Al3BN4, sheet; LDA (remark: doubtful: the cell and its end members may not have kept one structure); energy of mixing from BN and AlN as such sheets: 188.3 meV/atom